Pd2In3 intermetallic, (100)-oriented slab, ~11 Å thick / hybrid DFT (HSE06) / work function φ 4.47 eV
V4Rh5, (100) film, about 8 Å thick ({110} on the underlying cubic axes) / hybrid DFT (HSE06) / D(E) averaged from about 0.2 eV below to about 0.2 eV above EF 0.754 states/eV per atom
Sn3Bi6SbAs2 in C2/m / optPBE-vdW / E_form 0.09 eV atom⁻¹
scheelite GdVO4 (001) surface, 5.6 Å thick / HSE12s / maximum local spin moment 6.942 μ_B